Computed values

Within r2SCAN+SOC, a neutral Al vacancy in CaPt2AlGe (P4/nmm) (30-atom cell) is found to have a density of states within about 0.4 eV of the Fermi energy of 0.486 states/eV per atom.
O substituting for N (site 2 of 6) in Hf6ZrCN6 (Cm) (1 in 18) was studied in DFT (r2SCAN), where its density of states within about 0.4 eV of the Fermi energy equals 0.270 states/eV per atom.
Within r2SCAN+D3(BJ), Y6C3Br4Cl2 (P-1) is found to have a volume of 23.1 Å³/atom.
RbSrSb (P4/nmm) was studied in r2SCAN+D4 (remark: doubtful), where its reciprocal of the direction-averaged inverse hole effective mass equals 1.018 m₀.
A neutral vacancy on the oxygen sublattice (VO) (site 3 of 3) in Sr2AlBiO6 (P21/c, No. 14) (40-atom simulation cell, with respect to the elemental phases) was studied in PBEsol+D3 (remark: doubtful: it includes the strain energy of another functional's geometry), where its energy of formation equals 1.85 eV.
Within hybrid DFT (HSE06), Zn4Al3(0001) (P63/m, No. 176) (9.2 Å thick film) is found to have a calculated Eg of 0.00 eV.
Within AM05, ordered Hf0.5Zr0.5NbN2 (P-6m2, No. 187) is found to have a density of states within about 0.4 eV of the Fermi energy of 0.371 states/eV per atom.
KAg3ZrS4 (P-43m, No. 215) was studied in hybrid DFT (HSE06), where its volume equals 27.8 Å³/atom.
Ba2SrTiAl2O9 (P-3m1, No. 164) was studied in DFT (r2SCAN), where its ΔHf equals -3.04 eV per atom.
Within PET-OMat-S (machine-learned potential), mercury at the aluminum position (HgAl) in Ga5AlAs2Sb4 (Pm, No. 6) (1/4 substitution) is found to have a substitutional energy of 1.03 eV.
Within WC, germanium at the oxygen position (GeO) (site 1 of 3) in Ta2O5 (Pmmn, No. 59) (doped with 10% germanium) is found to have a largest atomic spin magnetic moment of 0.001 μB.
The (100) surface of MgAgZn2 (I-4m2) (6.1 Å film) was studied in DFT (r2SCAN), where its average nearest-neighbour interatomic distance equals 2.697 Å.
IrF4(010) (Fdd2, No. 43) (11.9 Å thick film) was studied in DFT (r2SCAN), where its calculated Eg equals 0.26 eV.
A sheet of ordered Zr0.5Ti0.5SeTe (P2/m, No. 10) (1L) was studied in rVV10, where its WF equals 5.12 eV.
Within PET-MAD-S 1.6+D3(BJ) (machine-learned potential), ordered NaAl0.25Ga0.75PH (Cm, No. 8) is found to have an isotropic aggregate VS of 3.346 km s⁻¹ and an elastic Debye temperature θD of 430.0 K.
Within DFT (r2SCAN), mercury at the indium position (HgIn) (site 4 of 7) in ordered In0.875Ga0.125As0.75Sb0.25 (Pm, No. 6) (doped with 7.14% mercury) is found to have a lattice parameter along the a axis of 10.70 Å, a b-axis length of 4.311 Å, a length of lattice vector c of 10.73 Å, a mean dopant–neighbour distance over the 4 closest atoms of 2.656 Å and a volume change per atom of -0.331 %.